Simulation summary

## CaCrO₃, (001) film, about 8 Å thick, with Se for the outermost O
PBEsol results
density of states within about 0.2 eV of the Fermi level: 0.405 states/eV per atom
spin polarisation near the Fermi level: 99.60 %
largest spin moment on one atom: 2.220 μB

## InGeS3 (P-31m)
r2SCAN+D3(BJ) results
hole mass (harmonic mean over directions): 1.250 m_e

## Ta₄MoS₃Se₇ (R3m, no. 160), neutral Se vacancy (V(Se)) (site 6 of 7), 45-atom cell, from the pure elements
PET-OMat-S (machine-learned potential) results
remark: doubtful: it includes the strain energy of another functional's geometry
formation energy: 3.05 eV

## MgSeO₄ (magnesium selenate) (I4̄, no. 82), (100)-oriented surface, 8.1 Å film
MACE-MPA-0 (machine-learned potential) results
surface energy: 0.29 J/m2

## MgCd2Se3 (Imm2), neutral Se vacancy (next to 2 Cd and 2 Mg), 30-atom cell
DD-PBE0 results
computed widest gap near the Fermi level: 2.504 eV
computed gap between filled and empty levels: 2.504 eV

## Ba2VN3 (Cmce), P substituting for N (site 2 of 3), 1 in 12
HSE06 results
substitution energy: 0.61 eV

## VAl₁₂ (Im3̄, no. 204)
HSE06 results
computed band gap: 0.00 eV

## Sr2Ba3CaN2Sb2 (Fmmm)
PET-OMat-S (machine-learned potential) results
shear modulus (Hill average): 28.98 GPa
Young's modulus (Hill average): 70.33 GPa
highest zone-centre vibration of the computed cell: 360.1 cm⁻¹
energy of mixing from SrCa2NSb and SrBa2NSb in the P4/mmm structure: 20.11 meV/atom
Poisson's ratio (Hill average): 0.213
longitudinal speed of sound in a polycrystal: 4.037 km/s